DFT (r2SCAN) run on Sr5Bi3O (space group Pnma), neutral Sr vacancy, Sr-rich finished: E_form = 2.70 eV
r²SCANh run on scheelite-type BaMoO4 (space group I41/a), neutral O vacancy, O-rich finished: E_form = 5.17 eV
r²SCAN+rVV10 run on AgIn₃P₂Te₂ (space group P4̄m2), V_Ag×, silver chemical potential at its upper limit finished: E_form = 0.17 eV
DFT (r2SCAN) run on MgZn₂Se₃ (space group Cc), V_Zn×, zinc chemical potential at its upper limit finished: E_form = 4.09 eV
DFT (r2SCAN) run on Sr2AlNbO6 (space group Fm-3m), neutral O vacancy, O-rich finished: E_form = 6.89 eV
DFT (r2SCAN) run on La2MnVO6 (space group P21/c), neutral O vacancy, O-rich finished: E_form = 5.11 eV
DFT (r2SCAN) run on bismuth(III) azide (Bi(N₃)₃) (space group P1̄), V_N×, nitrogen chemical potential at its upper limit finished: E_form = -0.62 eV
DFT-PBEsol run on Sr₃Pt₂Zn (space group Pnma), V_Pt×, platinum chemical potential at its upper limit finished: E_form = 1.57 eV
DFT (r2SCAN) run on AgMg₂GaS₄ (space group Pmn2₁), V_Mg×, magnesium chemical potential at its upper limit finished: E_form = 5.95 eV
r²SCAN+rVV10 run on Tl₂HgSnTe₄ (space group I4̄2m), V_Te×, tellurium chemical potential at its upper limit finished: E_form = 1.03 eV
DFT (r2SCAN) run on alpha-quartz-type gallium orthoarsenate (space group P3₁21), V_O×, oxygen chemical potential at its upper limit finished: E_form = 2.86 eV
DFT (r2SCAN) run on CaCu₃Mn₃RuO₁₂ (space group R3̄), V_O×, oxygen chemical potential at its upper limit finished: E_form = 2.91 eV
DFT (r2SCAN) run on Hf₇N₈ (space group P1̄), V_N×, nitrogen chemical potential at its upper limit finished: E_form = 4.03 eV
r²SCAN+rVV10 run on Cu2InSe3 (space group Cc), neutral In vacancy, In-rich finished: E_form = 3.20 eV
r²SCAN+rVV10 run on ordered Hg₀.₂₅Zn₀.₇₅Te (space group I4̄2m), V_Te×, tellurium chemical potential at its upper limit finished: E_form = 2.22 eV
DFT (r2SCAN) run on Hf₅Rh₂In₄ (space group Pbam), V_Hf×, hafnium chemical potential at its upper limit finished: E_form = 1.16 eV
DFT (r2SCAN) run on MgZnTe2 (space group P-4m2), neutral Zn vacancy, Zn-rich finished: E_form = 3.18 eV
r²SCANh run on Rb2NiAs2 (space group Cmcm), neutral Ni vacancy, Ni-rich finished: E_form = 1.09 eV
r²SCAN+U run on ZnCoAl₄O₈ (space group F4̄3m), V_O×, oxygen chemical potential at its upper limit finished: E_form = 6.43 eV
r²SCAN+rVV10 run on Cd4Te3Se (space group Pmm2), neutral Te vacancy, Te-rich finished: E_form = 2.70 eV
DFT (r2SCAN) run on Sc2ThN3 (space group P-3m1), neutral N vacancy, N-rich finished: E_form = 3.47 eV
DFT (r2SCAN) run on BiScSe₃ (space group P2₁/m), V_Bi×, bismuth chemical potential at its upper limit finished: E_form = 2.73 eV
DFT (r2SCAN) run on TlAgCd₂Se₄ (space group I4̄2m), V_Se×, selenium chemical potential at its upper limit finished: E_form = 1.59 eV
DFT (r2SCAN) run on Fe3Ni4 (space group I4/mmm), neutral Ni vacancy, Ni-rich finished: E_form = 1.77 eV
r²SCAN+U run on Cu₂Mn₃O₈ (space group C2/m), V_O×, oxygen chemical potential at its upper limit finished: E_form = 2.49 eV
DFT (r2SCAN) run on LaPdSn (space group P63/mmc), neutral Pd vacancy, Pd-rich finished: E_form = 1.58 eV
DFT (r2SCAN) run on KHC₅O₄S₂ (space group P2₁/c), V_K×, potassium chemical potential at its upper limit finished: E_form = 3.78 eV
DFT (r2SCAN) run on La₅Sn₂O₁₂ (space group C2/m), V_O×, oxygen chemical potential at its upper limit finished: E_form = -0.19 eV
DFT (r2SCAN) run on BaPr₂ZnS₅ (space group I4/mcm), V_S×, sulfur chemical potential at its upper limit finished: E_form = 3.02 eV
DFT (r2SCAN) run on CaNi₂Ge (space group P6₃/mmc), V_Ni×, nickel chemical potential at its upper limit finished: E_form = 0.53 eV
r²SCAN+rVV10 run on layered perovskite distrontium iridium tetroxide, V_O×, oxygen chemical potential at its upper limit finished: E_form = 3.26 eV
DFT (r2SCAN) run on LaRh₂Ge₂ (space group I4/mmm), V_La×, lanthanum chemical potential at its upper limit finished: E_form = 3.88 eV